DFT results

Crystal & Space group & Case & Theory & Remark & Result \\
\hline
Ac$_2$HfN$_2$O$_2$ & I4/mmm, tetragonal & - & DFT (PBEsol) & - & lowest optical phonon at the zone centre (negative if imaginary) -43.90 cm⁻¹; reflectance at 589 nm 21.69 %; refractive index at 589 nm 2.739; extinction coefficient at 589 nm 0.104; refractive index at 193 nm 2.600; extinction coefficient at 193 nm 1.738 \\
AgHBr$_2$ & I4/mcm, tetragonal & - & WC & - & lowest optical phonon at the zone centre (negative if imaginary) 10.03 cm⁻¹ \\
MnFe$_5$PtCo & Amm2, orthorhombic & - & MACE-MPA-0 (machine-learned potential) & - & lowest optical phonon at the zone centre (negative if imaginary) 101.1 cm⁻¹ \\
Ni$_4$CuAgIn$_6$ & P2/m, monoclinic & - & PET-OMat-S (machine-learned potential) & - & lowest optical phonon at the zone centre (negative if imaginary) 36.61 cm⁻¹ \\
VAl$_4$ & I4/m, tetragonal & - & r2SCAN meta-GGA & - & lowest optical phonon at the zone centre (negative if imaginary) 230.9 cm⁻¹ \\
Sc$_2$AuAg & Pmma, orthorhombic & - & PET-OMAD-S (machine-learned potential) & - & lowest optical phonon at the zone centre (negative if imaginary) 35.20 cm⁻¹ \\
AuNaS & Cmcm, orthorhombic & - & PET-OMAD-S (machine-learned potential) & - & lowest optical phonon at the zone centre (negative if imaginary) 31.64 cm⁻¹ \\
Zr$_3$Ta$_5$N$_8$ & Amm2, orthorhombic & - & MACE-MPA-0 (machine-learned potential) & - & lowest optical phonon at the zone centre (negative if imaginary) 91.96 cm⁻¹ \\
B3N2As & R32 & - & GFN1-xTB (tight binding) & doubtful: it relaxed to a cell whose proportions differ from the given one's by over 8% & lowest optical phonon at the zone centre (negative if imaginary) 31.43 cm⁻¹ \\
Cs$_2$ReF$_2$I$_4$ & I4/mmm, tetragonal & - & PET-OMat-S (machine-learned potential) & - & lowest optical phonon at the zone centre (negative if imaginary) -25.23 cm⁻¹ \\
LuFeNSe & P4/mmm & - & DFT (PBEsol) & not the ground state & lowest optical phonon at the zone centre (negative if imaginary) -206.4 cm⁻¹ \\
Ca$_2$ScMoO$_6$ & C2/m, monoclinic & - & MACE-MPA-0 (machine-learned potential) & - & lowest optical phonon at the zone centre (negative if imaginary) 72.80 cm⁻¹ \\
K2CaCd2Te4 & C2/m & - & MACE-MPA-0+D3(BJ) (machine-learned potential) & - & lowest optical phonon at the zone centre (negative if imaginary) 38.33 cm⁻¹ \\
Cs$_2$HfO$_3$ & P2$_1$/c, monoclinic & - & DFT (PBEsol) & - & lowest optical phonon at the zone centre (negative if imaginary) 16.01 cm⁻¹ \\
Nb3BC3 & Imm2 & - & PET-OMat-S (machine-learned potential) & - & lowest optical phonon at the zone centre (negative if imaginary) 92.86 cm⁻¹ \\
C$_3$H$_6$N$_6$O$_5$ & P2$_1$/c, monoclinic & at p = 6 GPa & r2SCAN+D3(BJ) & - & lowest optical phonon at the zone centre (negative if imaginary) -99.60 cm⁻¹ \\
TlCuSe & P4/nmm & - & optB88-vdW & doubtful: it relaxed to a cell whose proportions differ from the given one's by over 8% & lowest optical phonon at the zone centre (negative if imaginary) -30.72 cm⁻¹ \\
XeF$_4$ & I4/m, tetragonal & at p = 2 GPa & HSE06+D3 & - & lowest optical phonon at the zone centre (negative if imaginary) 147.2 cm⁻¹ \\
CuTlSeS & P$\bar{4}$, tetragonal & - & PET-MAD-S 1.6 (machine-learned potential) & - & lowest optical phonon at the zone centre (negative if imaginary) 37.64 cm⁻¹ \\
NbAu$_4$ & I4/m, tetragonal & - & DFT (PBEsol) & - & lowest optical phonon at the zone centre (negative if imaginary) 82.61 cm⁻¹ \\
YV$_2$O$_6$ & C2/m, monoclinic & - & SevenNet-0 (machine-learned potential) & doubtful: it relaxed to a cell whose proportions differ from the given one's by over 8% & lowest optical phonon at the zone centre (negative if imaginary) -129.8 cm⁻¹ \\
TiFe2Al & P4/mmm & -1.5% biaxial strain in the (100) plane & vdW-DF2 & - & lowest optical phonon at the zone centre (negative if imaginary) 183.5 cm⁻¹ \\
Sb$_4$GaN$_4$As & I$\bar{4}$m2, tetragonal & - & PET-MAD-S 1.6 (machine-learned potential) & - & lowest optical phonon at the zone centre (negative if imaginary) -66.74 cm⁻¹ \\
Mg2RhAl3 & R-3m & - & DFT (PBEsol) & - & lowest optical phonon at the zone centre (negative if imaginary) 97.04 cm⁻¹ \\
B$_3$AlNAs$_3$ & P3m1, trigonal & - & DFT (PBEsol) & - & lowest optical phonon at the zone centre (negative if imaginary) -233.3 cm⁻¹ \\
Ca$_2$Ir$_4$ZnPb$_3$ & P$\bar{4}$m2, tetragonal & - & PET-OMAD-S (machine-learned potential) & - & lowest optical phonon at the zone centre (negative if imaginary) 22.23 cm⁻¹ \\
ZrSiTe & - & freestanding sheet, uniaxial Δa/a$_0$ = +3%, with a the shortest lattice vector & r2SCAN meta-GGA & - & lowest optical phonon at the zone centre (negative if imaginary) 63.09 cm⁻¹ \\
Sc$_3$Ni$_4$Zn$_2$ & C2/m, monoclinic & - & DFT (PBEsol) & - & lowest optical phonon at the zone centre (negative if imaginary) 70.70 cm⁻¹ \\
Sc$_3$FeIn & Pm$\bar{3}$m, cubic & - & r2SCAN meta-GGA & - & lowest optical phonon at the zone centre (negative if imaginary) 63.38 cm⁻¹ \\
MgZrCd & P4/nmm, tetragonal & - & DFT (PBEsol) & - & lowest optical phonon at the zone centre (negative if imaginary) 57.69 cm⁻¹ \\
Y$_5$NbZn$_6$ & Immm, orthorhombic & - & PET-MAD-S 1.6 (machine-learned potential) & - & lowest optical phonon at the zone centre (negative if imaginary) 27.11 cm⁻¹ \\
Sc$_2$YAlN$_4$ & Cm, monoclinic & - & DFT (PBEsol) & - & lowest optical phonon at the zone centre (negative if imaginary) 178.6 cm⁻¹ \\